gas-phase reaction ZnMe(OMe) → ZnHMe + HCHO by transition-state theory on r2SCAN-D4//PBE0-D3(BJ) (remark: not checked against measurements) → log10 of the high-pressure-limit rate constant in s⁻¹ at 200 °C -3.3, log10 of the high-pressure-limit rate constant in s⁻¹ at 300 °C -0.4, log10 of the high-pressure-limit rate constant in s⁻¹ at 400 °C 1.6
HF adsorbed on α-quartz SiO2(10-10) with 7.6 vicinal silanols per nm², coverage 0.76 per nm², intact by RPBE-D3//r2SCAN+rVV10 (remark: the same calculation in r2SCAN+rVV10 missed its lab check) → adsorption energy (negative if bound) -0.48 eV
diamond cubic Si (Fd-3m), C on Si's site next to interstitial N, charge -1, Cs symmetry, local vibrational mode: the 3rd highest of 5 by r²SCAN → harm. freq. 655 cm^-1, ω_harm (64-site cell, 1 k-point) 655 cm^-1, harmonic vibrational frequency with the defect's ¹⁴N replaced by ¹⁵N 653 cm^-1, harmonic frequency with ¹³C substituted for ¹²C at the defect C atom 650 cm^-1
W(110) with one top-layer W atom replaced by Mn by rev-vdW-DF2 → Mn height above the topmost atoms of the clean surface -0.07 Å, off-site relaxation distance of manganese 0.07 Å, Mn–W nearest-neighbour distance 2.64 Å, Bader charge of the manganese atom 0.11 e, change in the slab's magnetic moment 2.3 μB, maximum host-atom displacement 0.02 Å